When Ta on Sb's site in BiSbTe3 (P2/m) (an ordered alloy) is calculated with DD-RSH-CAM, the distance between Ta and its nearest neighbor Te in the +2 charge state is 2.77 Å, the tantalum displacement from the lattice site in the +2 charge state is 0.13 Å, the distance between Ta and its nearest neighbor Te in the +1 charge state is 2.80 Å, the tantalum displacement from the lattice site in the +1 charge state is 0.14 Å, the distance between Ta and its nearest neighbor Te in the 0 charge state is 2.81 Å and the tantalum displacement from the lattice site in the 0 charge state is 0.12 Å.